{"compound": "Co(CO)₃(NO)/Mo(110), clean surface", "system": "coverage 0.89 per nm², intact", "method": "vdW-DF2", "shortest Co-Mo bond length between adsorbate and surface [Å]": 2.66}